Crystal & Space group & Theory & Cerium 5d occupation number per atom & Cerium 4f occupation number per atom & Mean energy of the filled cerium 4f states measured from the valence band edge [eV] & Bromine 4p occupation number per atom & Mean energy of the filled bromine 4p states measured from the valence band edge [eV] & Chlorine 3p occupation number per atom \\
\hline
monoclinic Br1 Ce1 Cl3 & C2/m & r2SCAN+rVV10 & 1.9 & 1.0 & -1.27 & 5.2 & -1.32 & 5.3 \\